compound & symmetry & functional & remark & bulk modulus K [GPa] \\
\hline
Cu$_2$P & Fm$\bar{3}$m & LDA & - & 151 \\
Pd$_5$AlGe & P4/mmm & MACE-MPA-0 (machine-learned potential) & - & 154 \\
MnPtNi2N & P4/mmm & r2SCAN & doubtful & 207 \\
tetragonal SrLaNi₂N₂ & P4̄m2, No. 115 & PET-OMat-S (machine-learned potential) & - & 101 \\
HfTiMnIr & P4mm & MACE-MPA-0 (machine-learned potential) & - & 171 \\
InAlS$_2$ & Ima2 & PBEsol & - & 35 \\
BaCaTi$_2$O$_6$ & R3 & MACE-MPA-0 (machine-learned potential) & - & 117 \\
Ga$_3$PNSb & Cm & SevenNet-0 (machine-learned potential) & - & 46 \\
Ca2Mg2SiGe & Pmc21 & MACE-MPA-0 (machine-learned potential) & - & 51 \\
Ba$_2$SrAs$_2$ & P$\bar{3}$m1 & PET-OMat-S+D3(BJ) (machine-learned potential) & - & 32 \\
Y6Ru4AgAu & I4/mmm & PBEsol & - & 107 \\
TaNi$_2$Si$_2$ & I4/mmm & MACE-MPA-0 (machine-learned potential) & - & 166 \\
KTlPb$_2$Br$_6$ & R3 & rev-vdW-DF2 & - & 17 \\
In$_4$SbP$_3$ & Pm$\bar{3}$m & PBEsol & - & 74 \\
Lu$_2$InGaN$_4$ & Amm2 & PET-MAD-S 1.6+D3(BJ) (machine-learned potential) & - & 141 \\
Hf2VC2 & R-3m & PET-OMat-S (machine-learned potential) & - & 179 \\